Calculated properties

compound & space group & case & theory & remark & result \\
\hline
amorphous InGaO_x (In/Ga = 1/2) & - & O atom (bonded to 3 In; 2.59 Å from the defect) at an O vacancy holding one H (charge -1; as H on metal; the missing O was bonded to 2 Ga; nearest metals Ga at 1.4 Å, Ga at 1.7 Å, Ga at 2.6 Å, In at 2.9 Å and In at 3.5 Å) & LAK on r2SCAN geometries & such values missed their lab check; a learned potential made the glass; metals trap two of the electrons, and in HSE06 such forms are almost never as stable as charge +1 & nuclear quadrupole coupling constant C_Q of ¹⁷O 5.39 MHz \\
GaAl$_7$N$_8$ & Cm, #8 & Se dopant on a N site, ordered alloy, Wyckoff position 4b coordinated by 3 Al and 1 Ga atoms at 1.90 Å on average, using elemental reservoirs & HSE06 hybrid DFT & a lower state may be missing; not checked against measurements & energy of defect formation with the Fermi level at the gap centre 3.45 eV; favoured charge state with the Fermi energy at the middle of the band gap 1 e; formation energy at the VBM for charge state +1 0.84 eV; formation energy at the VBM for charge state 0 5.75 eV; formation energy at the VBM for charge state -1 10.94 eV \\
single rhodium adatom on rhodium (111) with a quarter-monolayer nitrogen coverage & - & - & transition-state theory on r2SCAN+rVV10 & not checked against measurements; the slab's magnetism may be an artefact; the added element's arrangement is assumed; the prefactor is assumed, and may be tenfold off & surface-diffusion hop rate per path, lowest-barrier direction, 25 °C 0.47 s⁻¹; surface-diffusion hop rate per path, lowest-barrier direction, 100 °C 260 s⁻¹; surface-diffusion hop rate per path, lowest-barrier direction, 250 °C 360000 s⁻¹; surface-diffusion hop rate per path, lowest-barrier direction, 400 °C 2.2e+07 s⁻¹ \\
a-InGaZnO (In:Ga:Zn = 1:2:1) & - & O atom (neighbours Zn at 1.86 Å (which has 4 O), Zn at 1.93 Å (4 O), In at 2.08 Å (4 O); 2.63 Å from the defect) at an O vacancy holding one H (charge -1; as H on metal; the missing O was bonded to 1 In, 1 Ga and 1 Zn; nearest metals Ga at 1.6 Å, Zn at 1.7 Å, In at 2.5 Å, Zn at 3.2 Å and Ga at 3.2 Å) & HSE06 ΔSCF on r2SCAN geometries & not checked against measurements; a learned potential made the glass; metals trap two of the electrons, and in HSE06 such forms are almost never as stable as charge +1; without the cell's charged background, about 0.2 eV higher per unit of positive charge & O 1s core-level binding energy shift relative to the O average in the defect-free film -0.64 eV \\
4H-SiC & - & Al–O defect pair (Al$_{\mathrm{Si}}$–O$_{\mathrm{C}}$), 4H polytype, charge 0, spin 1/2, on the hexagonal site of C and the quasi-cubic site of Si, about C1 symmetry, nucleus: Si with 4 C at 1.87 to 1.89 Å, 2.9 Å from the atom with the most spin, the 3rd highest in isotropic coupling's size of 3 such & r2SCAN on HSE06 geometries & the isotropic part lacks core polarization & ²⁹Si Fermi contact term -30.7 MHz; axial component b of the ²⁹Si hyperfine tensor (A∥ = a + 2b) -2.42 MHz \\
ZrSi$_2$ & Cmcm, #63 & C49-type, c < a < b, uniaxial tensile stress along [100], other stress components zero & r2SCAN meta-GGA & past the first instability in r2SCAN & smallest Christoffel matrix eigenvalue ρv² over all directions at 10% tensile strain 45.9 GPa; smallest Christoffel matrix eigenvalue ρv² over all directions at 12.5% tensile strain 46.3 GPa; smallest Christoffel matrix eigenvalue ρv² over all directions at 20% tensile strain -11.5 GPa \\
an extra Ta atom in amorphous Ta50Si20N30 & - & relaxed from the largest voids, mean over sites & PBEsol on r2SCAN geometries & the same calculation in r2SCAN missed its lab check; a learned potential made the glass; other atoms move most in some hops; some hops don't start from their lowest state; an estimate, as the glass settled further at some sites; single hops understate the barrier to diffusion & insertion energy at the transition state of the easiest hop, with respect to bulk Ta 1.90 eV \\
ZrN & Fm-3m, #225 & Y dopant on a Zr site, element-rich limits at μ$_i$ = μ$_i$(pure element) or where a vacancy formation energy reaches zero, other compounds neglected & PBEsol on r2SCAN geometries & not checked against measurements & solution energy of Y under Zr-rich conditions, relative to bulk Y -0.24 eV; solution energy of Y under N-rich conditions, relative to bulk Y -3.21 eV \\
decomposition of surface-bound MoO$_2$F$_2$ to surface-bound MoO$_2$F and F on Mo(110) already carrying 10.7 F adatoms per nm² & - & lateral cell area: 1.12 nm² & harmonic transition-state theory on r2SCAN+rVV10//rev-vdW-DF2 & the same calculation in rev-vdW-DF2 missed its lab check on clean surfaces' barriers; the layer rearranges into a higher form than its reference, and a lower one may exist; the layer has a lower arrangement that the search missed; the saddle has no imaginary mode on a rigid slab; an earlier saddle may be higher; may be too fast, as any rise to the separated fragments isn't counted & decadic logarithm of the forward rate coefficient in s⁻¹ at 200 °C 12.9; decadic logarithm of the forward rate coefficient in s⁻¹ at 300 °C 12.8; decadic logarithm of the forward rate coefficient in s⁻¹ at 400 °C 12.8 \\
Ni$_3$Si & Pm-3m, #221 & interstitial Pt diffusion & r2SCAN meta-GGA & - & Bader charge on Pt at the saddle point -1.43 e; Pt magnetic moment at the saddle point 0.09 μ_B; relaxation volume ΔV$_{rel}$ at the transition state 29.4 Å3; minimum Pt-Ni distance at the transition state 2.23 Å; minimum Pt-Si distance at the transition state 2.25 Å \\
gaseous PtBr2 & - & name: platinum dibromide & binary-encounter-Bethe (BEB) theory on Hartree-Fock orbitals with an ωB97M-V threshold & not checked against measurements & k$_{iz}$ (Maxwellian, T$_e$ = 2 eV) 2.7e-16 m³/s \\
clean Co(0001) & - & surface Co atom (bonded to 9 Co, and to Ge of the adsorbate; level with the adsorbate-free surface's top heavy atom; one of 2 alike) beside reacted GeCl4 (split into Ge (on Co) and 4 × Cl (on Co)), surface coverage 1.19 nm⁻² & r2SCAN+rVV10 & other products may be lower & minimum Co–Co bond length 2.37 Å; maximum Co–Co bond length 2.54 Å; d(Co–Ge_ads) 2.35 Å \\
Nb$_4$N$_3$ & I4/mmm, #139 & Os diffusion by exchange with a vacancy, substitutional on the Nb site, paired with V_Nb & PBEsol on r2SCAN geometries & not checked against measurements & solute–vacancy binding enthalpy at 0 K (positive when the pair is bound) 0.23 eV \\
the reaction Ir(MeCp)(cod)* → Ir(cyclo[CCH2CH2CHCHCH2CH2CH])(MeCp)* + H* on Ir(111) precovered with 3.7 NH per nm² & - & 1.61 nm² cell, cod: 1,5-cyclooctadiene & RPBE//rev-vdW-DF2 & the layer has a lower arrangement that the search missed; the search may have missed a lower arrangement of the layer; the reactant is unbound in this method, so this means little & forward barrier E$_a$,fwd, referenced to the adsorbed reactant 1.68 eV \\
WN & Pm-3m, #221 & interstitial O diffusion, stable configuration: substitutional O on the N sublattice plus the ejected N atom & r2SCAN+rVV10 + harmonic transition-state theory on rescaled r2SCAN geometries and vibrations & not checked against measurements; the lowest interstitial has a host atom off its site, which may take a high barrier to reach; in the undisturbed crystal it would dissolve less, bind to vacancies much more strongly and perhaps move faster; the barrier for three-dimensional diffusion is at rougher settings; one hop wasn't confirmed by a DFT saddle, so a barrier may be higher; a lower path may have been missed; reaching this path from the most stable site may cost more & log₁₀[D(100 °C)/(m² s⁻¹)] -85.8; log₁₀[D(400 °C)/(m² s⁻¹)] -50.6; log₁₀[D(800 °C)/(m² s⁻¹)] -34.3; diffusion activation energy Q (from the slope of the Arrhenius plot at 400 °C) 5.85 eV; common logarithm of the diffusion frequency factor D₀ in m²/s at 400 °C -6.8 \\
clean Ni(111) & - & ordered monolayer of the phosphonic acid C2H7O3P (R-PO(OH)2 → RPO3H* + ½ H2, R = ethyl), coverage 4.81 molecules nm⁻², 1 per surface cell & optB88-vdW on rev-vdW-DF2 geometries & not checked against measurements; noisy by about 0.05 eV & work function Φ of the uncoated substrate 5.38 eV \\
amorphous InGaO_x (In/Ga = 2/1) & - & O atom (bonded to 1 In and 2 Ga; to 2 In and 2 Ga without the defect; 2.91 Å from the defect) at an O vacancy (charge 0; the missing O was bonded to 2 In and 2 Ga; nearest metals In at 1.8 Å, Ga at 1.8 Å, In at 2.1 Å, Ga at 2.3 Å and Ga at 3.7 Å) & r2SCAN meta-GGA & such values missed their lab check; a learned potential made the glass & nuclear quadrupole coupling constant C_Q of ¹⁷O -3.63 MHz; EFG tensor asymmetry 0.73 \\
pristine NiAl(110) & - & ordered monolayer of the carboxylic acid C12H24O3 (R-COOH → RCOO* + ½ H2, R = 11-hydroxyundecyl), coverage 3.46 molecules nm⁻², 2 per surface cell & BEEF-vdW on rev-vdW-DF2 geometries & this kind of calculation missed its lab check; such changes were mostly too negative & work-function modification Δϕ due to the coating -1.69 eV \\
clean TiN(100) surface & - & surface Ti atom (bonded to 5 N, and to Cl of the adsorbate; level with the adsorbate-free surface's top heavy atom; one of 3 alike) beside intact adsorbed WOCl4, surface coverage 0.86 nm⁻² & r2SCAN on r2SCAN+rVV10 geometries & - & net Bader charge of the titanium atom in the ground state 1.85 e; Bader charge on core-ionised Ti, counting the hole's positive charge 1.47 e; range of initial-state Ti 2p3/2 core-level shifts among like atoms (max − min) 0.09 eV \\
amorphous InGaZnO4 (cooled at 3 K/ps) & - & Zn atom (bonded to 4 O; to 5 O without the defect; 3.64 Å from the defect) at interstitial H (charge -1; as H on metal; nearest metals Ga at 1.8 Å, In at 1.9 Å, Ga at 2.6 Å, In at 2.8 Å and Zn at 3.5 Å) & LAK on r2SCAN geometries & such values missed their lab check; a learned potential made the glass; usually not the lowest form at this charge; includes a lasting rearrangement of the glass & ⁶⁷Zn quadrupole coupling C_Q (eQV_zz/h) -28.7 MHz \\
gas-phase reaction CoCp2 + SiF(OSiH3)3 → CoCpF + Si(OSiH3)3(cyclo[CHCHCHCHCH]) & - & second reactant: a molecular model of a fluoride; surface modeled: silica & PW6B95-D3(BJ)//ωB97X-D3(BJ) & not checked against measurements; the saddle lies below the separated products & transition-state enthalpy relative to the free reactants at 298 K for the quartet pathway 140.0 kJ/mol \\
wurtzite AlN & P63mc & Ti on Al's site next to interstitial H, charge +1, spin 1/2, about Cs symmetry, nucleus: Al with 4 N at 1.88 to 1.90 Å, 3.21 Å from the atom with the most spin & DD-PBE0 on HSE06 geometries & this charge is never the stable one & quadrupole coupling constant C$_Q$(²⁷Al) -1.64 MHz; net spin within the atom's Voronoi cell 0.008 electrons \\
acetic acid adsorbed on Pt(111), with a quarter layer of O in fcc hollows (2×2) & - & molecular adsorbate, areal density 0.94 nm⁻² & rev-vdW-DF2 & at best metastable, as a reacted form is lower in r2SCAN+rVV10 & d$_{min}$(O_ads-Pt_surf) 2.21 Å \\
the transition state for diffusion of O into the Si-terminated hexagonal MoSi2(10-11) surface & - & the most weakly bound atom of an adsorbed layer of 9.8 O atoms/nm² (7 per cell), with the others left on the surface, between its most stable site up to 2.15 Å deep and that 2.15 to 4.3 Å deep & rev-vdW-DF2 & the layer reconstructs the surface, and other reconstructions may be lower & nearest O–Si separation 1.69 Å \\